Calculated properties

Calculations on orthorhombic TlAlSiO4 (space group Pnma) with r2SCAN yield a ρ of 5.10 g/cc, a signed distance to the hull of all other phases (positive above) of -35 meV/atom and a cohesion energy of 5.81 eV per atom.
Calculations on λ-MoFe2 with r2SCAN yield a ρ of 8.81 g/cc, a signed distance to the hull of all other phases (positive above) of 141 meV/atom, a cohesion energy of 4.85 eV per atom and a density of states at the Fermi energy of 0.70 per eV per atom.
With r2SCAN, we obtain for rhombohedral Sr4ZrO6 (space group R-3c) a ρ of 5.15 g/cc, a signed distance to the hull of all other phases (positive above) of 66 meV/atom and a cohesion energy of 5.91 eV per atom.
Calculations on Mn2Ni (space group I4/mmm) with r2SCAN yield a ρ of 7.13 g/cc, a signed distance to the hull of all other phases (positive above) of 4 meV/atom, a cohesion energy of 3.90 eV per atom and a density of states at the Fermi energy of 0.72 per eV per atom.
Calculations on Y3FeAl3Si2 (space group P-62m) with r2SCAN yield a ρ of 4.44 g/cc, a signed distance to the hull of all other phases (positive above) of 6 meV/atom, a cohesion energy of 4.78 eV per atom and a density of states at the Fermi energy of 0.17 per eV per atom.
Calculations on tetragonal BaSc2O2 (space group I4/mmm) with r2SCAN+rVV10 yield a ρ of 3.56 g/cc, a signed distance to the hull of all other phases (positive above) of 154 meV/atom, a cohesion energy of 5.73 eV per atom and a density of states at the Fermi energy of 0.34 per eV per atom.
Calculations on NbMoB2 (space group Amm2) with r2SCAN yield a ρ of 8.07 g/cc, a signed distance to the hull of all other phases (positive above) of -6 meV/atom, a cohesion energy of 6.80 eV per atom and a density of states at the Fermi energy of 0.39 per eV per atom.
Calculations on K4OsO5 (space group C2) with r2SCAN yield a ρ of 3.90 g/cc, a signed distance to the hull of all other phases (positive above) of 24 meV/atom and a cohesion energy of 4.12 eV per atom.
With r2SCAN, we obtain for triclinic K2SnS3 (space group P-1) a ρ of 2.69 g/cc, a signed distance to the hull of all other phases (positive above) of -10 meV/atom and a cohesion energy of 3.39 eV per atom.
Experiment gives CaO (Fm-3m) a density of 3.25 g/cm³ (298 K). Experiment gives CaO (cubic, Fm-3m) a cohesive energy of 5.5 eV per atom (atomization enthalpy at 298 K, thermochemical cycle). Calculations on hexagonal CaO (space group P6_3/mmc) with r2SCAN+rVV10 yield a ρ of 2.87 g/cc, a signed distance to the hull of all other phases (positive above) of 121 meV/atom and a cohesion energy of 5.69 eV per atom.
With r2SCAN, we obtain for orthorhombic BaRh5P2 (space group Immm) a ρ of 9.04 g/cc, a signed distance to the hull of all other phases (positive above) of 15 meV/atom, a cohesion energy of 5.23 eV per atom and a density of states at the Fermi energy of 0.35 per eV per atom.
With r2SCAN, we obtain for SrCa2O3 (space group P-3m1) a ρ of 4.02 g/cc, a signed distance to the hull of all other phases (positive above) of 25 meV/atom and a cohesion energy of 5.53 eV per atom.
With r2SCAN, we obtain for hexagonal BaGeTeO6 (space group P-6c2) a ρ of 5.46 g/cc, a signed distance to the hull of all other phases (positive above) of -58 meV/atom and a cohesion energy of 4.77 eV per atom.
With rev-vdW-DF2, we obtain for tetragonal LuBi2O4Cl (space group P4/mmm) a ρ of 8.72 g/cc and a signed distance to the hull of all other phases (positive above) of -45 meV/atom.
Calculations on monoclinic Sc5Mo2 (space group C2/m) with r2SCAN yield a ρ of 4.62 g/cc, a signed distance to the hull of all other phases (positive above) of 210 meV/atom, a cohesion energy of 4.27 eV per atom and a density of states at the Fermi energy of 1.16 per eV per atom.
Calculations on LaRh2Ge2 (space group I4/mmm) with r2SCAN yield a ρ of 8.71 g/cc, a signed distance to the hull of all other phases (positive above) of -48 meV/atom, a cohesion energy of 5.48 eV per atom and a density of states at the Fermi energy of 0.49 per eV per atom.
In experiments on PbGe4O9 (otjisumeite), the density is 5.77 g/cm³ (single crystal, calculated from X-ray cell). Calculations on monoclinic PbGe4O9 (space group C2) with r2SCAN yield a ρ of 5.97 g/cc, a signed distance to the hull of all other phases (positive above) of 19 meV/atom and a cohesion energy of 4.87 eV per atom.
With r2SCAN, we obtain for monoclinic YTa3O9 (space group P2_1/m) a ρ of 8.01 g/cc, a signed distance to the hull of all other phases (positive above) of 1 meV/atom and a cohesion energy of 7.43 eV per atom.
With rev-vdW-DF2, we obtain for rhombohedral NaCu4Sb2 (space group R-3m) a ρ of 6.50 g/cc, a signed distance to the hull of all other phases (positive above) of 23 meV/atom and a density of states at the Fermi energy of 0.26 per eV per atom.
Calculations on monoclinic Sc6Bi5Te (space group C2/m) with r2SCAN+rVV10 yield a ρ of 7.53 g/cc, a signed distance to the hull of all other phases (positive above) of 5 meV/atom, a cohesion energy of 4.32 eV per atom and a density of states at the Fermi energy of 0.26 per eV per atom.
With r2SCAN, we obtain for Ca3Sc4O9 (space group R32) a ρ of 3.57 g/cc, a signed distance to the hull of all other phases (positive above) of 87 meV/atom and a cohesion energy of 6.54 eV per atom.
Calculations on monoclinic IrBi2 (space group P2_1/c) with r2SCAN+rVV10 yield a ρ of 13.68 g/cc, a signed distance to the hull of all other phases (positive above) of -14 meV/atom, a cohesion energy of 4.29 eV per atom and a density of states at the Fermi energy of 0.07 per eV per atom.
With r2SCAN+U, we obtain for triclinic Na5Mn3Sb2O10 (space group P1) a ρ of 4.72 g/cc and a signed distance to the hull of all other phases (positive above) of 68 meV/atom.
As measured, GaAs (F-43m) has a density of 5.3 g/cm³ (zincblende, 300 K) and a cohesive energy of 146 kcal/mol, or 3.17 eV per atom. With r2SCAN+rVV10, we obtain for GaAs a ρ of 5.34 g/cc, a signed distance to the hull of all other phases (positive above) of -441 meV/atom and a cohesion energy of 3.49 eV per atom.